DFT results

When the reaction CH3CH2OH* → CH3CH2O* + H* on Mo(110) precovered with 2.3 (EtCp) per nm² (1.75 nm² cell) is calculated with RPBE//rev-vdW-DF2 (remark: the reactant is unbound in this method, so this means little), the Ea from the adsorbed reactant is 0.49 eV.

We ran rev-vdW-DF2 on dissociation of adsorbed CO into C* and O* on Ir(100) (remark: this method missed its lab check) and found that its Ea from the adsorbed reactant is 2.12 eV and its ETS − E(gas-phase reactant) is -0.12 eV.

We ran optB88-vdW//rev-vdW-DF2 on the reaction RhCl(PF3)2* → Rh(PF3)2* + Cl* on Rh(111) precovered with 7.6 CO per nm² (1.57 nm² cell) (remark: the same calculation in rev-vdW-DF2 missed its lab check on clean surfaces' barriers) and found that its Ea from the adsorbed reactant is 0.22 eV, its ETS − E(gas-phase reactant) is -2.56 eV and its difference in gas-referenced transition-state energy between the covered and clean surfaces (covered − clean) is 0.77 eV.

When CH2NCCH* dissociating to CHCN* + CH2* on Al/Cu-terminated θ-CuAl2 (101) is calculated with rev-vdW-DF2 (remark: this method missed its lab check), the Ea from the adsorbed reactant is 1.07 eV and the ETS − E(gas-phase reactant) is -1.53 eV.

We ran optB88-vdW//rev-vdW-DF2 on the reaction Ru(CH2CHCH2)2(cod)* → Ru(CH2CHCH2)(CH2CHCH)(cod)* + H* on Ru(0001) precovered with 7.5 O per nm² (1.59 nm² cell, cod: 1,5-cyclooctadiene) (remark: the same calculation in rev-vdW-DF2 missed its lab check on clean surfaces' barriers) and found that its Ea from the adsorbed reactant is 0.69 eV and its difference in gas-referenced transition-state energy between the covered and clean surfaces (covered − clean) is 0.23 eV.

When AlClF* → AlCl* + F* on Al/Ru-terminated RuAl(110) is calculated with rev-vdW-DF2 (remark: this method missed its lab check), the Ea from the adsorbed reactant is 0.59 eV.

We ran r2SCAN+rVV10//rev-vdW-DF2 on the reaction Hf(CH3O)(MeCp)2(NH2)* → Hf(MeCp)2(NH2)* + CH3O* on Hf/N-terminated HfN(100) (remark: the same calculation in rev-vdW-DF2 missed its lab check) and found that its Ea from the adsorbed reactant is 1.26 eV.

When the reaction AlCl3* → AlCl2* + Cl* on Al/Ni-terminated NiAl(110) precovered with 1.2 iPr-dad per nm² (1.64 nm² cell, iPr-dad: 1,4-diisopropyl-1,4-diazabutadiene) is calculated with optB88-vdW//rev-vdW-DF2 (remark: the same calculation in rev-vdW-DF2 missed its lab check on clean surfaces' barriers), the Ea from the adsorbed reactant is 0.33 eV and the ETS − E(gas-phase reactant) is -1.88 eV.

When the reaction Co(Me-amd)2* → Co(CH3NC(CH2)NCH3)(Me-amd)* + H* on Si-terminated CoSi2(111) precovered with 2.0 Me-amd per nm² (1.49 nm² cell, Me-amd: N,N'-dimethylacetamidinate) is calculated with rev-vdW-DF2 (remark: this method missed its lab check on clean surfaces' barriers; the layer rearranges into a higher form than its reference, and a lower one may exist), the Ea from the adsorbed reactant is 0.61 eV, the ETS − E(gas-phase reactant) is -1.84 eV and the difference in gas-referenced transition-state energy between the covered and clean surfaces (covered − clean) is 1.58 eV.